| Formula | System | Functional | Remark | Result |
|---|---|---|---|---|
| a free-standing (001) film of 3 cation layers cut from monoclinic (P21/c) HfO2 | bare | r2SCAN+rVV10 | not checked against measurements; it may have no barrier to the lower form; only metastable | mean bond length of O bound to 2 cations (at the face with the higher vacuum level) 2.03 Å; mean Bader charge of O bound to 2 cations (at the face with the higher vacuum level) -1.27 e; mean bond length of O bound to 3 cations (at the face with the higher vacuum level) 2.04 Å; mean Bader charge of O bound to 3 cations (at the face with the higher vacuum level) -1.27 e; mean bond length of O bound to 4 cations (at the face with the higher vacuum level) 2.24 Å; mean Bader charge of O bound to 4 cations (at the face with the higher vacuum level) -1.36 e |
| substrate-free ZrO₂ film 5 cation layers thick, cut parallel to the (101) plane of the tetragonal P42/nmc crystal | Miller indices referred to a 3.6 × 3.6 × 5.2 Å cell, under +3% biaxial strain, clean surfaces | r2SCAN+rVV10 | not checked against measurements; it may have no barrier to the lower form; only metastable | mean bond length of O bound to 2 cations (at the surface) 2.04 Å; mean Bader charge of O bound to 2 cations (at the surface) -1.28 e; mean bond length of O bound to 3 cations (at the surface) 2.19 Å; mean Bader charge of O bound to 3 cations (at the surface) -1.35 e; mean bond length of O bound to 4 cations (at the surface) 2.23 Å; mean Bader charge of O bound to 4 cations (at the surface) -1.33 e |
| substrate-free Hf₀.₅Zr₀.₅O₂ film 6 cation layers thick, cut parallel to the (110) plane of the tetragonal P42/nmc crystal | indexed with a = 3.6 Å, b = 3.6 Å, c = 5.2 Å, alternating Hf/Zr planes, -1.5% in-plane biaxial strain, unpassivated | r2SCAN+rVV10 | not checked against measurements; it may have no barrier to the lower form; only metastable | mean bond length of O bound to 2 cations (at the surface) 2.03 Å; mean Bader charge of O bound to 2 cations (at the surface) -1.27 e; mean bond length of O bound to 4 cations (at the surface) 2.23 Å; mean Bader charge of O bound to 4 cations (at the surface) -1.34 e |